Calculated properties

We ran rev-vdW-DF2//r2SCAN+rVV10 on the reaction HCl(g) → Cl(surface) + 1/2 H2(g) on Ir(111), with a quarter layer of O in fcc hollows (2×2), after adsorbing 15.7 Cl per nm² (1.02 nm² slab cell) (remark: r2SCAN+rVV10 missed its lab check; a rebuilt layer, which a real surface needn't reach) and found that its mean reaction energy between zero coverage and this coverage is 0.05 eV.

We ran (RPA+rSE)@PBEsol//r2SCAN+rVV10 on the reaction OH(surface) + HF(g) → F(surface) + H2O(g) on a-HfO2, initial OH density 6.7 nm⁻², OH → F exchange 5.0 nm⁻² (1.20 nm² slab cell) (remark: not checked against measurements; a rebuilt layer, which a real surface needn't reach; one patch of a glass that a learned potential made; rSE may overbind here) and found that its mean reaction energy between zero coverage and this coverage is -0.46 eV.